Simulation summary

Crystal  Space group  Method  Result
tetragonal Cs2RbSr2Br7  I4/mmm, #139  r2SCAN+rVV10  DOS effective mass md* of the conduction band 0.39 mₑ; conduction-band effective DOS at 300 K 6.1e+18 per cm³; ΔE to next CB 0.57 eV; hole effective mass mh* 5.0 mₑ; hole DOS effective mass 6.9 mₑ; valence-band effective DOS at 300 K 4.5e+20 per cm³
monoclinic NiRu2Ir3  P2_1/m, #11  r2SCAN  interband ε2 averaged over 800–2500 nm 123
NaZr2V3O12  R-3c  r2SCAN  conduction-band effective mass parallel to the ab plane 2.9 mₑ; electron effective mass along the c axis 3.0 mₑ
monoclinic LiPa8S17  C2/m, #12  r2SCAN  net spin magnetic moment including spin–orbit interaction 6.21 μB per formula unit
tetragonal Hf2Ni2AlSb  I-42d, #122  r2SCAN shifted to the HSE06 gap  calculated absorption threshold measured from the band-gap energy 0.16 eV; E_onset (direct absorption, α = 10/μm) 1.36 eV; linear absorption coefficient (direct transitions, 589 nm) 46 per μm; theoretical maximum power conversion efficiency of a 0.5 μm thick solar cell from direct absorption 18.7 %
hexagonal Y6IrAs2  P-62m, #189  r2SCAN+rVV10  unscreened plasma frequency 1.96 eV; √⟨v_F²⟩ 3.30 ×10⁵ m/s; ρ0 × λ 43.7 ×10⁻¹⁶ Ω m²; ωp,min 1.38 eV; ħω_p (max) 2.78 eV; product of resistivity and electron mean free path along the most favourable axis 22.7 ×10⁻¹⁶ Ω m²
IrPd3Sn4  Pm  r2SCAN  elastic constant C46 -1.6 GPa
LaInF6  Fm-3m  r2SCAN  E above hull 93 meV/atom; cohesive energy of the solid 5.01 eV/atom; ρ_calc 3.57 g/cm3